Computed values

- ordered WS₁.₅Te₀.₅ (space group #156): rev-vdW-DF2 formation energy -0.7 eV/atom
- A15 IrMo₃: SCAN (remark: doubtful: it includes the strain energy of another functional's geometry) formation energy -0.1 eV/atom
- AlGa₃P₂Sb₂ (space group #8): PW91 (remark: doubtful: it includes the strain energy of another functional's geometry) formation energy -0.2 eV/atom
- AuSnAl₆ (space group #129), 2/2 superlattice: PET-OMat-S (machine-learned potential) formation energy 0.0 eV/atom
- ordered PbGe₀.₅Sn₀.₅ (space group #156): DFT-PBEsol (remark: doubtful: it includes the strain energy of another functional's geometry) formation energy 0.2 eV/atom
- Cd2Hg2SeSTe2 (space group Pmm2), 2 + 2 superlattice: PET-OMat-S (machine-learned potential) formation energy -0.3 eV/atom
- AlTaTi₂C₂ (space group #194): DFT-r2SCAN (remark: doubtful: it includes the strain energy of another functional's geometry) formation energy -0.9 eV/atom
- ordered NiSe₀.₅S₀.₅ (space group #160), 2/2 superlattice: LAK (remark: doubtful: it includes the strain energy of another functional's geometry) formation energy -0.3 eV/atom